Computed values

Compound; System; Method; Remark; Transition-state energy relative to the adsorbed reactant [eV]
Ru(C6H6)(CHD)(ad) → Ru(C6H6)(ad) + CHD(ad) on ruthenium (10-15); chd: 1,3-cyclohexadiene; RPBE//rev-vdW-DF2; "an adsorbate's ring lies on the surface, and has nearly left its metal; the barrier may be too low, as DFT didn't follow the whole path; DFT didn't follow the whole path"; 0.39
reaction MoH2(EtCp)2* → MoH2(cyclo[C(CHCH3)CHCHCHCH])(EtCp)* + H* on Mo(110) precovered with 9.1 H per nm²; 1.75 nm² of surface per periodic cell; optB88-vdW//rev-vdW-DF2; "the same calculation in rev-vdW-DF2 missed its lab check on clean surfaces' barriers; an adsorbate's ring lies on the surface, and has nearly left its metal"; 0.71
surface reaction SiCl4(ads) → SiCl3(ads) + Cl(ads) on Co/Si-terminated CoSi(100) initially covered with PF3 at 3.4 per nm²; 1.17 nm² of surface per periodic cell; RPBE//rev-vdW-DF2; "DFT didn't follow the whole path; the reactant is unbound in this method, so this means little"; 0.98
elementary step Al(CH3CH(CH2)CH3)3Br(ads) → Al(CH3CH(CH2)CH3)2Br(ads) + CH3CH(CH2)CH3(ads) on ZrAl3(110) (D0₂₃ structure, Al termination); -; r²SCAN+rVV10//rev-vdW-DF2; "the same calculation in rev-vdW-DF2 missed its lab check; only an estimate, as no saddle converged"; 0.36